Simulation summary

hexagonal Ti (P63/mmc), Na dissolved by PBEsol on r2SCAN geometries (remark: the same calculation in r2SCAN missed its lab check on differences between solutes; this route is in doubt) → equilibrium activation energy for diffusion by the vacancy mechanism, relative to its most stable site 2.53 eV
hexagonal Hf (P63/mmc), Pd dissolved by PBEsol on r2SCAN geometries (remark: the same calculation in r2SCAN missed its lab check on differences between solutes) → equilibrium activation energy for diffusion by the vacancy mechanism, relative to its most stable site 3.06 eV
Zr (P63/mmc), dissolved In by RPBE on r2SCAN geometries (remark: the same calculation in r2SCAN missed its lab check on differences between solutes) → equilibrium activation energy for diffusion by the vacancy mechanism, relative to its most stable site 2.73 eV
cubic Au (Fm-3m), Cu dissolved by RPBE on r2SCAN geometries (remark: the same calculation in r2SCAN missed its lab check on differences between solutes) → equilibrium activation energy for diffusion by the vacancy mechanism, relative to its most stable site 0.78 eV